First-principles data

## fluorinated wurtzite ZnO(10-10) with 11.9 F/nm², ligand transfer F* + AlCl2(CH3) → Cl* + AlFCl(CH3), which hands Cl to a top Zn atom (originally bonded to 4 F and 1 O), 1.34 nm^2 surface supercell
r²SCAN+rVV10 results
remark: the surface is metastable, as it has a lower form
d(Cl–Zn) of the new bond in the product: 2.29 angstrom